tetragonal B₂CCeRh₂ (space group I4/mmm, No. 139) | r2SCAN | interband contribution to ε2 at 0.5 eV: 70 | interband contribution to ε2 at 0.75 eV: 49 | interband contribution to ε2 at 1 eV: 38 | interband contribution to ε2 at 1.25 eV: 33 | interband contribution to ε2 at 1.5 eV: 29 | interband contribution to ε2 at 2 eV: 23
monoclinic Al₂Au₃Zr₂ (space group C2/m, No. 12) | r2SCAN | interband contribution to ε2 at 0.5 eV: 41 | interband contribution to ε2 at 0.75 eV: 37 | interband contribution to ε2 at 1 eV: 33 | interband contribution to ε2 at 1.25 eV: 32 | interband contribution to ε2 at 1.5 eV: 33 | interband contribution to ε2 at 2 eV: 24
tetragonal Hf₂Ni₉Ta (space group P4/mmm, No. 123) | r2SCAN | interband contribution to ε2 at 3 eV: 27 | interband contribution to ε2 at 5 eV: 8.1
monoclinic Hf₂ZnZr (space group P2/m, No. 10) | r2SCAN | interband contribution to ε2 at 3 eV: 18 | interband contribution to ε2 at 5 eV: 6.7
tetragonal AuBi₂Y (space group I4/mmm, No. 139) | r²SCAN+rVV10 | interband contribution to ε2 at 0.5 eV: 63 | interband contribution to ε2 at 0.75 eV: 42 | interband contribution to ε2 at 1 eV: 39 | interband contribution to ε2 at 1.25 eV: 31 | interband contribution to ε2 at 1.5 eV: 32 | interband contribution to ε2 at 2 eV: 31
cubic Ga₁₆Pt₇Zr₆ (space group Fm3̄m, No. 225) | r2SCAN | interband contribution to ε2 at 3 eV: 20 | interband contribution to ε2 at 5 eV: 13
monoclinic La₂Pt₂Zn₃ (space group C2/m, No. 12) | r2SCAN | interband contribution to ε2 at 0.5 eV: 48 | interband contribution to ε2 at 0.75 eV: 40 | interband contribution to ε2 at 1 eV: 37 | interband contribution to ε2 at 1.25 eV: 31 | interband contribution to ε2 at 1.5 eV: 23 | interband contribution to ε2 at 2 eV: 18
Ca3Pd2In3Ge (space group P-62m) | r2SCAN | interband contribution to ε2 at 0.5 eV: 71 | interband contribution to ε2 at 0.75 eV: 52 | interband contribution to ε2 at 1 eV: 28 | interband contribution to ε2 at 1.25 eV: 25 | interband contribution to ε2 at 1.5 eV: 24 | interband contribution to ε2 at 2 eV: 20